Compound; Symmetry; Case; Method; Result
alpha-tungsten silicide; -; (001) in-plane biaxial strain of -2.4%; MACE-MPA-0 (machine-learned potential); lowest zone-center optical phonon frequency (negative if imaginary) 270.2 cm^-1
TaWCN; R3m; -; SevenNet-0 (machine-learned potential); lowest zone-center optical phonon frequency (negative if imaginary) 78.48 cm^-1
orthorhombic W2GeSiO8; Pmmm; -; PET-OMAD-S (machine-learned potential); lowest zone-center optical phonon frequency (negative if imaginary) -168.5 cm^-1
trigonal HfSSe; P3m1; +4.5% shear, axes [1-100] and [0001]; SevenNet-l3i5+D3(BJ) (machine-learned potential); lowest zone-center optical phonon frequency (negative if imaginary) 113.1 cm^-1
orthorhombic BN (boron nitride); Fmm2; -; optB88-vdW; lowest zone-center optical phonon frequency (negative if imaginary) 713.2 cm^-1
BAs; -; sheet; PBE; lowest zone-center optical phonon frequency (negative if imaginary) 191.5 cm^-1
hexagonal NaO (disodium peroxide); P-62m; -; PBEsol; "lowest zone-center optical phonon frequency (negative if imaginary) 148.5 cm^-1; mean high-frequency relative permittivity 2.506; mean long-wavelength refractive index 1.583; birefringence Δn (n_e − n_o) 0.137"
K4PtNiH4; P4/mmm; -2% uniaxial strain along [110]; MACE-MPA-0+D3(BJ) (machine-learned potential); lowest zone-center optical phonon frequency (negative if imaginary) 31.85 cm^-1